Simulation summary

According to WC, a (001) slab of tetragonal PdAg2 (No. 139) (11.8-Å-thick slab) has a work function of 4.28 eV.

At the PBEsol level, the (001) surface of V11Fe (Immm) (12.4 Å film) shows a work function of 4.88 eV.

At the HSE12s level, a (0001) slab of rhombohedral Ta2Mo3 (No. 166) (4.6-Å-thick slab) shows a work function of 3.51 eV.

At the r2SCAN level, a (100) slab of Pt4NiCu5 (~13 Å thick, indexed on the ordered crystal's axes, outermost Cu replaced by Ag) (remark: doubtful) shows a work function of 4.69 eV.

According to PBEsol, the (010) surface of WMo4Ge10 (Fmmm) (8.2 Å film) has a work function of 4.43 eV.

At the HSE06 level, the (101) surface of CaLaCo4Ge4 (P4/mmm) (11.1 Å film) shows a work function of 4.33 eV.

At the r2SCAN level, the (010) surface of Y6GaTe5 (C2/m) (19.2 Å film) shows a work function of 2.88 eV.

According to PBEsol, a (10-10) slab of trigonal Sr2RhGa6 (No. 164) (5.2-Å-thick slab) has a work function of 2.71 eV.

At the r2SCAN level, a (10-10) slab of hexagonal MgNi2In (No. 194) (3.7-Å-thick slab) shows a work function of 4.53 eV.

According to r2SCAN, a (100) slab of monoclinic NiAl2 (No. 12) (12.8-Å-thick slab) has a work function of 4.49 eV.

According to r2SCAN+SOC, a (10-10) slab of hexagonal ScCuIn (No. 189) (12.7-Å-thick slab) has a work function of 3.77 eV.

According to LDA, a (100) slab of monoclinic CuMnBiSe3 (No. 11) (15.1-Å-thick slab) (remark: not the ground state) has a work function of 4.68 eV.